The (101) surface of Zr4CuGa (P4/mcc) (4.1 Å film) was studied in hybrid DFT (HSE06) (remark: doubtful: it includes the strain energy of another functional's geometry), where its surface energy equals 1.72 J/m². A neutral vacancy on the tantalum sublattice (6-fold site) in Sr₂Ta₅O₉ (P4/mmm) (32-atom supercell, referenced to the pure elements) was studied in DFT (r2SCAN), where its defect formation energy equals 4.90 eV. A neutral vacancy on the antimony sublattice (8-fold site) in Rb₆AlSb₃ (P2₁/m) (40-atom supercell, referenced to the pure elements) was studied in DFT (LDA) (remark: doubtful: it includes the strain energy of another functional's geometry), where its defect formation energy equals 2.47 eV. Within SCAN, TiFe₂Zn₂₀ (Fd3̄m) is found to have a density of states within about 0.4 eV of the Fermi level of 0.310 states/eV per atom. Within hybrid DFT (HSE06), the Cu₂HfSe₂Te(110) surface (C2/m) (7.7-Å-thick slab) is found to have a surface energy of 0.46 J/m². Sc₄FeRuPd₂ (P4/mmm) was studied in RPA@r²SCAN, where its energy of mixing from Sc2RuPd and Sc2FePd in the P4/mmm structure equals 17.53 meV/atom. MoBiF₆ (R3̄) was studied in mBEEF, where its largest spin moment on one atom equals 2.619 μB. Sc₈FeRu₃Pd₄ (I4/mmm) was studied in DFT (r2SCAN), where its volume equals 16.9 Å³ per atom. Silicon on the germanium site in K₄Au₇Ge₂ (R3̄m) (1-in-4 replacement) was studied in N12, where its density of states within about 0.4 eV of the Fermi level equals 0.243 states/eV per atom. Within hybrid DFT (HSE06), Mg₅AgIn₄ (P4/mmm) is found to have a density of states within about 0.2 eV of the Fermi level of 0.336 states/eV per atom. A sheet of Sc2Se3 (R-3m) (1 layer) was studied in HSE06+D3, where its ionization potential equals 6.98 eV. Within EAM (force field), TaNi5 (P2/m) is found to have a shear modulus (Hill average) of 89.14 GPa, a Young's modulus (Hill average) of 233.4 GPa, a Poisson's ratio (Hill average) of 0.309, a longitudinal speed of sound in a polycrystal of 5.330 km/s, a transverse speed of sound in a polycrystal of 2.802 km/s and an elastic Debye temperature of 412.5 K. Within hybrid DFT (HSE06), the TiZn₆(0001) surface (R3̄m) (13.8-Å-thick slab) is found to have a theoretical band gap of 0.00 eV. the Ti₂Pt₃Cu₃(101̄0) surface (R32) (10.1-Å-thick slab) was studied in hybrid DFT (HSE06) (remark: doubtful: it includes the strain energy of another functional's geometry), where its surface energy equals 2.01 J/m². Lead on the silicon site in ScAl₂Si (I4̄m2) (20% Pb doping) was studied in DFT (r2SCAN), where its lattice constant a equals 3.939 Å, its lattice constant c equals 8.838 Å, its mean distance from the doped site to its 12 nearest neighbours equals 2.998 Å and its change in volume per atom equals 4.667 %. Hf₂TaZr₃GaBi₂ (Amm2) was studied in SCAN, where its density of states within about 0.4 eV of the Fermi level equals 0.595 states/eV per atom. Lithium on the copper site in CuFeCoGe₂ (Pmma) (25% Li doping) was studied in hybrid DFT (HSE06), where its density of states within about 0.4 eV of the Fermi level equals 0.282 states/eV per atom. the CsScGeBr₆(112̄0) surface (P312) (3.5-Å-thick slab) was studied in hybrid DFT (HSE06), where its ionization potential equals 6.95 eV. Within vdW-DF-cx, Ga₁₃Si₂Al₅B₅As₂₅ (P1) (two solute atoms near each other) (remark: doubtful: it includes the strain energy of another functional's geometry) is found to have an interaction energy of the pair (negative for attraction) of 0.268 eV. Within DFT (PBEsol), Hf8Ni4As3P (Cm) is found to have an energy of formation of -0.89 eV per atom. Within DFT (PBEsol), a neutral vacancy on the neptunium sublattice (site 1 of 2) in NpPt₃ (P6₃/mmc) (32-atom supercell) is found to have a density of states within about 0.4 eV of the Fermi level of 1.889 states/eV per atom, a spin polarisation near the Fermi level of 83.37 %, a net spin moment of the cell of 19.19 μB and a largest spin moment on one atom of 2.916 μB. Within rev-vdW-DF2, TaSn₂PtSe₈ (P3m1) is found to have an energy of formation of -0.40 eV per atom. Within HSE06+D3(BJ), copper on the lithium site (site 1 of 2) in Li₃HTeO₄ (P2₁/m) (1-in-12 replacement) (remark: doubtful: it includes the strain energy of another functional's geometry) is found to have a substitution energy of 3.49 eV. Pt₄CuSn (C2/m) was studied in DFT (r2SCAN), where its lattice constant a equals 4.507 Å, its lattice constant b equals 9.524 Å, its lattice constant c equals 4.469 Å, its density equals 17.10 g/cm³, its mean distance to the nearest neighbour equals 2.699 Å and its β of the conventional cell equals 102.9 °.